Computed values

We ran r²SCAN+rVV10 on tetrakis(dimethylamido)hafnium adsorbed on 4H-SiC(0001), with one OH on each top Si atom (0.98 nm² cell) (remark: not checked against measurements; on the hexagonally stacked one of this polytype's two terraces) and found that its non-dissociative adsorption energy (negative if bound) is -0.90 eV.